At the LAK on r²SCAN geometries level, an In atom (bonded to 5 O; 3.56 Å from the defect) at an O vacancy holding two H (charge 0; as two H on metals; the missing O was bonded to 1 In, 1 Ga and 1 Zn; nearest metals Ga at 2.0 Å, Zn at 2.2 Å, In at 2.2 Å, Ga at 3.0 Å and Zn at 3.7 Å) in a-InGaZnO4 (low density, 4.75 g/cc) (remark: such values missed their lab check, which had only other elements; a learned potential made the glass) shows a C_Q (e²qQ/h) of ¹¹⁵In of 357 MHz.